α-cristobalite SiO2(101) with 4.9 single silanols per nm², Hf atom (in AlCl3HHfO2; bonded to O and 3 Cl, and to O of the surface) of the adsorbed product of the step Al-O-H* + HfCl4 → Al-O-HfCl3* + HCl (earlier: AlMe3 monomer binds at O-H and loses Me as CH4, then H2O replaces the grafted group's Me with OH, releasing CH4 (twice)), coverage 0.61 per nm² | r²SCAN+rVV10 (remark: the product may have lower forms) | Hf-O bond distance: 1.86 Å | shortest Hf-Cl bond distance: 2.33 Å | largest bonded Hf–Cl distance: 2.52 Å | Hf–O(surf) bond length: 2.29 Å | height z (z = 0 at the top heavy atom of the adsorbate-free surface): 1.8 Å